Formula	Symmetry	Method	Electron effective mass [m₀]
CoUI6	P-1	r²SCAN+U+rVV10	5.40
Ca2VO3(AsO4)	Cm, monoclinic	DFT-r2SCAN	10.00
C14H17NO3S	P21	r²SCAN+rVV10	5.30
Cs2BaPb2S4	C2/m, monoclinic	r²SCAN+rVV10	0.47
Ba4ErRu3O12	Cm, monoclinic	DFT-r2SCAN	7.50
spinel ZnSc2Se4	-	DFT-r2SCAN	0.26
monoclinic aluminum niobate	-	DFT-r2SCAN	1.90
K4FeO4	P-1	r²SCAN+U	42.00
RbCo2ScCl8	C2/m	r²SCAN+U+rVV10	24.00
ternary skutterudite Co2Ge3Te3	-	DFT-r2SCAN	1.60
CsTiS2	Ama2	r²SCAN+rVV10	1.90
RbKTi4(PO4)6	R-3	DFT-r2SCAN	11.00